Simulation summary

ordered Ba₁.₅Sr₀.₅AlNbO₆ in No. 107 / r²SCAN / alloy formation enthalpy from the P4/mmm parent compounds Sr₂AlNbO₆ and Ba₂AlNbO₆ 2.675 meV atom⁻¹
BaSr3Al2Nb2O12 in I4mm / rSCAN (remark: doubtful: it includes the strain energy of another functional's geometry) / alloy formation enthalpy from the P4/mmm parent compounds Sr₂AlNbO₆ and Ba₂AlNbO₆ 2.764 meV atom⁻¹